Computed values

GGA-PBE gives SnWO5 (Pm) (+1% biaxial strain in the (001) plane) (remark: doubtful: the gap is so narrow that the bands may be inverted) an electron effective mass of 0.47 m0. GGA-PBE gives Cs$_{2}$SnClI$_{5}$ (I4mm, No. 107) an electron effective mass of 0.29 m0. GGA-PBE gives Ta$_{3}$VO$_{10}$ (Amm2, No. 38) (remark: doubtful) an electron effective mass of 1.38 m0. PBEsol+D3(BJ) gives MgCd$_{2}$Te$_{3}$ (Imm2, No. 44) an electron effective mass of 0.10 m0. PBE+D4 predicts that Al$_{4}$Sb$_{3}$Bi (P$\bar{4}$m2, No. 115) (remark: doubtful) has an electron effective mass of 0.14 m0. GGA-PBEsol predicts that pseudocubic CdIn$_{2}$Se$_{4}$ (+1% (001) biaxial strain, out-of-plane dimension fixed) has an electron effective mass of 0.11 m0. When unstrained CdIn2Se4 (α, P-42m) is measured, the electron mass is 0.15 m_e (300 K, thermoelectric power). GGA-PBE predicts that Sr$_{2}$HfZrO$_{6}$ (P4/mbm, No. 127) has an electron effective mass of 0.68 m0. GGA-PBEsol gives SnHfSiO$_{6}$ (P1, No. 1) an electron effective mass of 0.61 m0. r²SCAN gives LiBiO$_{3}$ (R$\bar{3}$c, No. 167) (pressurized to 5 GPa) an electron effective mass of 0.56 m0. LDA gives 1:2 ordered perovskite Ba$_{3}$MgNb$_{2}$O$_{9}$ (-1.2% [0001] uniaxial strain) an electron effective mass of 0.70 m0. revPBE predicts that chalcopyrite MgSiN$_{2}$ (-1% [001] uniaxial strain) (remark: doubtful: the differences between the cells may be largely numerical noise or rounding) has an electron effective mass of 0.43 m0. GGA-PBEsol predicts that Zn4SeTe3 (P-4m2) has an electron effective mass of 0.09 m0. LDA gives BiPS4 (I-4) an electron effective mass of 0.56 m0. mBJ predicts that Na6S5O (P31m) (+2.4% biaxial strain in the (0001) plane) has an electron effective mass of 0.42 m0. GGA-PBEsol predicts that rock-salt CaS (Fm-3m) has an electron effective mass of 0.41 m0. GGA-PBEsol gives Cs$_{2}$ZnSeSO$_{6}$ (R$\bar{3}$m, No. 166) (+1% (0001) biaxial strain, out-of-plane dimension fixed) an electron effective mass of 0.55 m0. GGA-PBEsol predicts that ordered Ge$_{0.2}$Si$_{0.8}$C (I$\bar{4}$m2, No. 119) (under uniaxial strain of +2.4% in the [110] direction, other dimensions fixed) (remark: doubtful) has an electron effective mass of 0.30 m0. r²SCAN predicts that Li$_{2}$TiSiO$_{5}$ (P4/nmm, No. 129) has an electron effective mass of 2.30 m0. LDA gives SnZnSSe (R3m, No. 160) (remark: doubtful: the gap is so narrow that the bands may be inverted) an electron effective mass of 0.34 m0. PBE+U gives TiSnSi2O8 (Immm) (remark: doubtful) an electron effective mass of 1.77 m0. r²SCAN gives ordered ZnS$_{0.5}$Se$_{0.5}$ (P3m1, No. 156) an electron effective mass of 0.16 m0. LDA (VWN) gives Sn3S5Se (P3m1) an electron effective mass of 0.34 m0. GGA-PBEsol gives SrAl2ZrO6 (R32) an electron effective mass of 1.43 m0. LAK gives phosgenite-type Pb$_{2}$CO$_{3}$Br$_{2}$ (pressurized to 2.5 GPa) an electron effective mass of 0.53 m0. optB88-vdW gives CdSnO2 (P4/nmm) (at 0.5 GPa) an electron effective mass of 0.59 m0. GGA-PBE predicts that La$_{4}$PO$_{4}$Cl (C2/m, No. 12) has an electron effective mass of 0.73 m0. PBE+D3(BJ) gives WS$_{2}$ (P6$_{3}$/mmc, No. 194) an electron effective mass of 0.50 m0. GGA-PBEsol predicts that Ge$_{2}$SiN$_{4}$ (I$\bar{4}$2d, No. 122) ((001) plane strained biaxially by -2%) has an electron effective mass of 0.31 m0. GFN1-xTB (tight binding) gives ordered Ge$_{0.2}$Si$_{0.8}$ (R3m, No. 160) (+2% (10$\bar{1}$0) biaxial strain, out-of-plane dimension fixed) (remark: doubtful) an electron effective mass of 0.37 m0. PBE+D3(BJ) predicts that ordered SnS$_{1.25}$Se$_{0.75}$ (Cm, No. 8) (-3% [010] uniaxial strain) has an electron effective mass of 0.35 m0. GGA-PBE gives SnC$_{2}$O$_{6}$ (C222, No. 21) an electron effective mass of 0.70 m0. r²SCAN predicts that HfSiN$_{2}$O (P2$_{1}$, No. 4) (remark: doubtful) has an electron effective mass of 3.21 m0.